{"formula": "Ti-substituted Pca2₁ HfO2, 12.5% of cation sites", "case": "on a (001) polar-phase template at 0% epitaxial strain, in its own energetically favored orientation, one Hf28Ti4O64 quasirandom configuration", "xc": "r2SCAN+rVV10", "mean qB(Ti) [e]": 2.36, "mean qB(Hf) [e]": 2.73, "mean qB(O) [e]": -1.34}